First-principles data

Formula	Space group	System	Method	Remark	On-site force constant of Rh (in any direction) [eV/Å²]
3C-SiC	F-43m	Rh_{C}, in the q = +1 charge state	PBEsol	from a small supercell, whose images affect the defect strongly	22.2